{"compound": "Cu2Ag5In3", "space_group": "#6", "system": "at a pressure of 6 GPa", "method": "DFT (r2SCAN)", "near-Fermi-level density of states (DOS, window half-width ≈ 0.2 eV) [states/eV per atom]": 0.290}
{"compound": "SrRuPt", "space_group": "#74", "method": "DFT-PBE", "near-Fermi-level density of states (DOS, window half-width ≈ 0.2 eV) [states/eV per atom]": 0.705}
{"compound": "WTiN", "space_group": "Pmn21", "method": "LAK", "near-Fermi-level density of states (DOS, window half-width ≈ 0.2 eV) [states/eV per atom]": 0.460}
{"compound": "In2NAs", "space_group": "#160", "system": "+0.5% biaxial strain parallel to (11-20)", "method": "DFT-PBE", "near-Fermi-level density of states (DOS, window half-width ≈ 0.2 eV) [states/eV per atom]": 0.206, "total energy per atom referenced to zero strain [meV per atom]": 0.408, "average in-plane stress (tensile positive) [GPa]": 0.592}